MS-B86bl predicts that Ta₃C₂ (R3̄c, #167) has a computed band gap of 0.00 eV. r2SCAN+D3(BJ) gives a free-standing 2D crystal of CaHI (P4/nmm, #129) (1 layer) a computed band gap of 4.32 eV. TM gives Mg4La4BiSb3O2 (Amm2) a computed band gap of 0.00 eV. DFT (PBEsol) predicts that Cu₄Zn₃Al₂ (P3̄m1, #164) has a computed band gap of 0.00 eV.